Simulation summary

Within r2SCAN+rVV10, the reaction Si-O + H2S → Si-SH + H-O of one molecule with one Si-O bond in organosilica glass (SiCOH) with Si:CH3 = 3:2 (model composition Si27C18O45H54) (pre-reaction complex at a representative 1.62 Å Si–O bond, attacked Si coordinated by 4 O, leaving O by 2 Si at 139° to that bond) (remark: the glass is a bond-switching model) is found to have a separation between the Si under attack and the departing O of 1.62 Å, a Si···S separation of the attacked centre and the guest molecule's S of 5.91 Å, a distance between the attacking molecule's sulfur and the transferring hydrogen of 1.34 Å and a separation between the departing oxygen and the hydrogen being transferred of 5.60 Å.
Within r2SCAN+rVV10, the reaction Si-O + HF → Si-F + H-O of one molecule with one Si-O bond in non-crystalline SiO2 of normal mass density from a bond-switching simulation (in the final state, for one site chosen for a low-lying TS (bond length 1.62 Å, attacked Si neighbors: 4 O, leaving O neighbors: 2 Si, Si–O–Si angle: 122°)) (remark: the glass is a bond-switching model; the attacked bond doesn't fully break) is found to have a separation between the Si under attack and the departing O of 1.83 Å, a Si···F separation of the attacked centre and the guest molecule's F of 1.65 Å, a distance between the attacking molecule's fluorine and the transferring hydrogen of 2.15 Å and a separation between the departing oxygen and the hydrogen being transferred of 0.99 Å.
The reaction Si-O + NH3 → Si-NH2 + H-O of one molecule with one Si-O bond in amorphous silicon oxycarbide with 9% C and no H (modelled as Si42C10O64) (at one 1.66 Å bond picked as typical, with the attacked Si bonded to 3 O and 1 C, and the leaving O to 2 Si at an angle of 129° to the bond, with the molecule beside it, before it reacts) was studied in r2SCAN+rVV10 (remark: the glass is a bond-switching model; other bonds change too), where its separation between the Si under attack and the departing O equals 1.63 Å, its Si···N separation of the attacked centre and the guest molecule's N equals 4.03 Å, its distance between the attacking molecule's nitrogen and the transferring hydrogen equals 1.02 Å and its separation between the departing oxygen and the hydrogen being transferred equals 3.40 Å.
The reaction Si-O + HF → Si-F + H-O of one molecule with one Si-O bond in organosilica glass (SiCOH) with Si:CH3 = 3:1 (model composition Si30C10O55H30) (in the final state, for one site chosen for a low-lying TS (bond length 1.63 Å, attacked Si neighbors: 4 O, leaving O neighbors: 2 Si, Si–O–Si angle: 127°)) was studied in r2SCAN+rVV10 (remark: the glass is a bond-switching model), where its separation between the Si under attack and the departing O equals 3.09 Å, its Si···F separation of the attacked centre and the guest molecule's F equals 1.59 Å, its distance between the attacking molecule's fluorine and the transferring hydrogen equals 2.55 Å and its separation between the departing oxygen and the hydrogen being transferred equals 0.97 Å.